Crystal & Symmetry & Theory & Formation enthalpy [eV/atom] \\
\hline
Nb4AlTe8 & F-43m & SevenNet-0 (machine-learned potential) & -0.47 \\